surface reaction MoOCl$_4$_ads + Si_ads → MoOCl$_3$_ads + SiCl_ads on Si-terminated Mo$_5$Si$_3$(110) / harmonic transition-state theory on r²SCAN+rVV10//rev-vdW-DF2 (remark: the same calculation in rev-vdW-DF2 missed its lab check on barriers; a bond is so stretched that an adsorbate may be little more than its pieces) / log10 of the reverse rate constant in s⁻¹ at 300 °C, per site at unit coverages -6.3